Simulation summary

At the AM05 level, a neutral native Y interstitial in YScN2 (space group C2/m, monoclinic) (32-atom cell) shows a theoretical widest gap near the Fermi level of 0.562 eV and a theoretical gap between filled and empty levels of 0.000 eV.
At the DFT-PBE level, ordered Mg0.75Zn0.25Ge0.5Si0.5N2 (space group P1, triclinic) shows a hole mass (harmonic mean over directions) of 1.361 m_e and an energy of mixing from Mg2GeSiN4 and Zn2GeSiN4 in the Pc structure of -4.081 meV/atom.